First-principles data

r2SCAN predicts that trigonal YScO<sub>3</sub> [P3m1] has an electron effective mass of 0.96 m_0.